Simulation summary

Compound	Symmetry	Case	Functional	Remark	Result
Mo1 Se3 Te1 W1	P3m1	-	rev-vdW-DF2	-	calculated largest eigenvalue gap in the neighborhood of the Fermi level 0.715 eV; calculated HOMO-LUMO gap 0.715 eV
Al12 As1 P9 Sb2	Cm	-	DFT (r2SCAN)	-	reciprocal of the direction-averaged inverse hole effective mass 0.319 m₀; excess enthalpy over a mechanical mixture of R3m Al$_{4}$P$_{3}$As and R3m Al$_{4}$P$_{3}$Sb -0.752 meV/atom
Ge1 N8 Si5	R-3m	-	DFT-PBE	-	a-axis lattice constant 5.575 angstrom; c-axis length 13.72 angstrom
Ga1 Ru3(0001) slab	P6$_{3}$/mmc	6.5 Å thick film	DFT-PBEsol	-	surface energy γ 1.90 J/m^2
In1 Sb1	-	thin film exposing the (110) face, ~11 Å thick, outermost Sb replaced by P	DFT (LDA)	-	mean nearest-neighbour (NN) spacing 2.657 angstrom; z$_{max}$ − z$_{min}$ of the atomic positions 8.926 angstrom; distance from a substituted site to the nearest host atom in the film 2.533 angstrom
1T-TiTe$_{2}$	-	-	rev-vdW-DF2	-	density of states within about 0.4 eV of the Fermi energy 0.551 states/eV per atom
Nb2 S1 Se3	P-6m2	neutral hydrogen in an interstitial position, 36-atom supercell, referenced to the pure elements	DFT (LDA)	doubtful: it includes the strain energy of another functional's geometry	defect formation enthalpy ΔH$_{f}$ -0.97 eV
Ge1 Te1	-	thin film exposing the (11-20) face, ~10 Å thick, outermost Ge replaced by Pb	DFT (LDA)	-	calculated direct band gap 0.276 eV
Hf1 Se3 Te1 Zr1	P3m1	neutral hafnium-on-zirconium antisite, 24-atom supercell, referenced to the pure elements	DFT (LDA)	doubtful: it includes the strain energy of another functional's geometry	defect formation enthalpy ΔH$_{f}$ 0.12 eV
Ru2 Si3 W1 Zr3	Amm2	-	rSCAN	-	density of states within about 0.4 eV of the Fermi energy 0.363 states/eV per atom
Ag3 Au1 Cu1 Ni3 Sn4	P2/m	-	BLYP	-	density of states within about 0.4 eV of the Fermi energy 0.467 states/eV per atom
Fe2 P2 S3 Se3	Cm	freestanding sheet, 2-layer	rVV10	-	cleavage energy E$_{cl}$ 0.37 J/m^2